DFT results

r²SCAN predicts that V$_2$CrFe in Fm$\bar{3}$m has a total magnetic moment per atom of 0.14 μB per atom.

r²SCAN gives YScO3 in R-3 a total magnetic moment per atom of 0.00 μB per atom.

r²SCAN+rVV10 gives NaCl-type NpTe a total magnetic moment per atom of 0.00 μB per atom.

r²SCAN predicts that Be2Ga5Si2BAs10 in I-4 has a total magnetic moment per atom of 0.00 μB per atom.

r²SCAN predicts that YB3 in Amm2 has a total magnetic moment per atom of 0.00 μB per atom.

r²SCAN gives Zr$_2$W$_3$Al in P6$_3$/mmc a total magnetic moment per atom of 0.00 μB per atom.

PBEsol predicts that Lu$_2$Ti$_4$Ga$_3$N$_3$ in Cmcm has a total magnetic moment per atom of 0.00 μB per atom.

r²SCAN+rVV10 predicts that YTaN$_2$ in P6$_3$/mmc has a total magnetic moment per atom of 0.00 μB per atom.

vdW-DF-cx gives MgTi$_2$N$_2$ in P$\bar{3}$m1 a total magnetic moment per atom of 0.00 μB per atom.

r²SCAN+rVV10 gives Zr$_6$CuSn$_2$ in P$\bar{6}$2m a total magnetic moment per atom of 0.00 μB per atom.

r²SCAN+rVV10 gives B$_6$P in R$\bar{3}$m a total magnetic moment per atom of 0.00 μB per atom.

r²SCAN predicts that PrGaSi in P$\bar{6}$m2 (remark: 4f moments left out) has a total magnetic moment per atom of 0.00 μB per atom.